| Crystal | System | Method | r(Ru–C) within the adsorbate [Å] | r(C–O) within the adsorbate [Å] |
|---|---|---|---|---|
| Ru(Me-amd)(CO)2 adsorbed on Ru(10-11) | Me-amd: N,N'-dimethylacetamidinate | rev-vdW-DF2 | 2.06 | 1.19 |